## amorphous SiO2 with free OH (rearranged, 0.7 HF adsorbed per nm²), reaction HF(g) → HF(surface, split or whole), 1.45 nm² supercell
RPBE//r2SCAN+rVV10 results
remark: not checked against measurements; a rebuilt layer, which a real surface needn't reach; its edge-sharing tetrahedra may be unusually reactive; one patch of a glass that a learned potential made
mean reaction energy (from zero up to this coverage): -1.65 eV

## the reaction NH3* → NH2* + H* on Al/Co-terminated CoAl(110)
rev-vdW-DF2 results
remark: this method missed its lab check
activation barrier from the adsorbed reactant: 0.92 eV
energy of the transition state relative to the gas-phase reactant: -0.03 eV

## InGaZnO4 quenched into the amorphous state at 270 K ps⁻¹, O atom (bonded to 1 In and 2 Ga; to 2 In and 2 Ga without the defect; 3.89 Å from the defect) at an O vacancy holding one H (charge +1; as H on metal; the missing O was bonded to 1 In, 1 Ga and 2 Zn; nearest metals Ga at 1.9 Å, Zn at 2.4 Å, Zn at 2.5 Å, In at 2.8 Å and Ga at 3.3 Å)
DFT (r2SCAN) results
remark: not checked against measurements; a learned potential made the glass; without the cell's charged background, about 0.2 eV higher per unit of positive charge; with the core hole its sign may differ
initial-state O 1s binding-energy shift (relative to its element's mean in the defect-free film): -0.01 eV
initial-state O 1s binding-energy shift (relative to the same atom without the defect): 0.05 eV

## decomposition of adsorbed CHC to adsorbed CH and adsorbed atomic carbon on the Cu(111) surface
rev-vdW-DF2 results
remark: not checked against measurements
reaction energy (each species adsorbed separately): 2.44 eV

## amorphous HfO2 film surface with an areal OH density of 6.7/nm², reaction O-H* + AlMe2(OiPr) → O-AlMe2* + iPrOH (AlMe2(OiPr) = isopropoxodimethylaluminium), 10 Pa gas pressure, 1.19 nm² cell
transition-state theory on optB88-vdW//r2SCAN+rVV10 results
remark: r2SCAN+rVV10 missed its lab check on sticking probabilities; includes a rearrangement of the surface; one patch of a glass that a learned potential made
log10 of the net rate per site in s⁻¹, ignoring competing reactions (150 °C): 4.4
log10 of the net rate per site in s⁻¹, ignoring competing reactions (250 °C): 4.3
log10 of the net rate per site in s⁻¹, ignoring competing reactions (350 °C): 4.3
log10 of the net rate per site in s⁻¹, ignoring competing reactions (450 °C): 4.3

## amorphous Al2O3 film surface with an areal OH density of 7.2/nm², inhibitor layer of butylphosphonic acid (bound by BuPO3H2 + OH* → PC4H10O3* + H2O), surface cell area 1.11 nm²
rev-vdW-DF2//r2SCAN+rVV10 results
remark: r2SCAN+rVV10 missed its lab check on layers' densities and losses; one patch of a glass that a learned potential made; the slab has a lower form
reaction energy per added molecule (from 5.4 to 6.3 per nm²): 3.86 eV

## N on O's site in a stack of orthorhombic Hf0.5Zr0.5O2 between TiN(111) electrodes with 5.6 more O per nm², 1.5 Å from the electrode's outer plane at interface 1, at a site bonded to 2 Hf + 3 Ti, 6.3×10¹³ per cm²
hybrid DFT (HSE06) results
remark: one site in one model; run without spin; not checked against measurements
formation energy at the electrode's Fermi level (against N2 molecules and O2 molecules): 1.49 eV

## interstitial F in amorphous In-Zn oxide (In:Zn = 1:1), at a site where it rests at charge -1 as a fluoride ion, with F bonded to Zn at 2.06 Å, In at 2.40 Å, In at 2.46 Å, Fermi level at the conduction band minimum, against ½F2
HISS results
remark: a learned potential made the glass; not checked against measurements; one site in one model
formation energy (charge -1): -3.42 eV